First-principles data

MACE-MPA-0 (machine-learned potential) run on Zr4In2BC (space group P-3m1, trigonal) finished: elastic stiffness constant C44 = 59.99 GPa, VRH Poisson's ratio = 0.281, aggregate compressional wave velocity VP = 5.188 km s⁻¹, shear sound speed (polycrystalline) = 2.862 km s⁻¹, Debye temperature (elastic) = 357.4 K
DFT-PBEsol run on ordered AgIn0.5Ga0.5SeTe (space group C2, monoclinic), +2% equibiaxial strain in (001) (remark: doubtful: the gap is so narrow that the bands may be crossed or inverted) finished: calculated lowest direct bandgap = 0.069 eV
HSE12 run on L10 VRh finished: calculated band gap = 0.00 eV
DFT-r2SCAN run on In2AgZn (space group Pm) finished: aggregate compressional wave velocity VP = 3.160 km s⁻¹, shear sound speed (polycrystalline) = 1.462 km s⁻¹, Debye temperature (elastic) = 177.9 K
PBEsol+D3 run on KHg2InSe4 (space group I222) finished: formation energy per atom = -0.58 eV per atom
DFT-PBEsol run on MoNb2N3 (space group P63/mmc, hexagonal) (remark: without LO-TO splitting) finished: top zone-centre optical mode = 660 1/cm
DFT-HSE06 run on ordered BeMgSe0.5Te1.5 (space group P-4m2, tetragonal) (remark: without LO-TO splitting) finished: top zone-centre optical mode = 490 1/cm
AM05 run on LiCuAl2O4 (space group R-3m, rhombohedral), SL with (m, n) = (1, 1) (remark: doubtful: it includes the strain energy of another functional's geometry) finished: formation energy per atom = -2.29 eV per atom